half-Heusler TiCoAs (F-43m)
functional: PET-OMat-S (machine-learned potential)
volume: 15 Å³ per atom

Hf2WTiO8 (Pm)
functional: r²SCAN
net magnetic moment: 0.1 μB per atom

Nb3AsP2 (Cm), ordering with Cm symmetry, 50% of pairs unlike
functional: GGA-PBE
volume: 17 Å³ per atom

CoPtNi6Si4 (Pm), uniaxial [010] strain of +0.8%
functional: GGA-PBE
volume: 12 Å³ per atom

W3MoTe8, nanosheet
functional: HSE06@PBE
electron affinity: 3.2 eV

In2AlSb2As (P3m1)
functional: GGA-PBEsol
volume: 30 Å³ per atom

PbSrZr2O6 (Fm-3m)
functional: GGA-PBEsol
volume: 14 Å³ per atom

MgHgSeTe (P3m1)
functional: GGA-PBEsol
remark: without LO-TO splitting
highest zone-center phonon frequency: 281 cm⁻¹

TiMoN2 (P-3m1)
functional: MACE-MPA-0 (machine-learned potential)
bulk modulus: 360 GPa

2H delafossite copper aluminum dioxide
functional: GW (G₀W₀@PBEsol)
calculated smallest direct gap: 3.500 eV

rhombohedral elemental bismuth
functional: DFT-LDA
density of states within about 0.4 eV of the Fermi level: 0.208 states/eV per atom

CsBa (C2/m), uniaxial [010] strain of +0.5%
functional: GGA-PBEsol
volume: 77 Å³ per atom

Pb2SSe, nanosheet
functional: HSE06@PBE
calculated band gap: 1.9 eV

Sr2GaTaO6 (I4/m), -0.5% biaxial strain in the (001) plane
functional: mBJ
remark: doubtful
hole mass (harmonic mean over directions): 1.708 m_e

zinc-blende GaN (F-43m)
functional: DFT-LDA
calculated smallest direct gap: 1.956 eV
experimental value: band gap = 3.3 eV (zincblende, 0 K, direct)

Hf2SnSiO8 (P-1), -0.5% biaxial strain in the (010) plane
functional: PET-OMat-S+D3(BJ) (machine-learned potential)
energy relative to the unstrained cell: 0.635 meV/atom
mean in-plane stress, positive in tension: -1.851 GPa